- ScInC3N6 (R3c, no. 161): PBEsol hole effective mass (harmonic mean over directions) 1.157 m_0
- zinc blende GaAs, under 3 GPa pressure: GLLB-SC hole effective mass (harmonic mean over directions) 0.134 m_0 [experiment: GaAs (F-43m) at ambient pressure: hole mass 0.47 m_e (averaged mass)]
- Mg6O5S (P2/m): PBEsol (remark: doubtful) hole effective mass (harmonic mean over directions) 0.551 m_0
- GeSi3O8 (P2/m): PBE hole effective mass (harmonic mean over directions) 1.318 m_0, polycrystalline shear modulus in the Voigt-Reuss-Hill approximation 176.0 GPa, E_VRH 428.1 GPa, Poisson's ratio (Hill) 0.216, isotropic aggregate VP 10.21 km s⁻¹
- calcite-type GaBO3, uniaxial strain ∥ [1-100]: -1.5%: GLLB-SC (remark: doubtful) hole effective mass (harmonic mean over directions) 1.358 m_0
- HgZnSSe (P3m1, no. 156): PBEsol (remark: doubtful: the gap is so narrow that the bands may be inverted) hole effective mass (harmonic mean over directions) 0.082 m_0
- InGaZnO4 (R3m, no. 160): r²SCAN+rVV10 (remark: doubtful) hole effective mass (harmonic mean over directions) 1.199 m_0
- AlBN2 (Pmc21), +3% uniaxial strain along [100]: PBEsol (remark: doubtful) hole effective mass (harmonic mean over directions) 1.117 m_0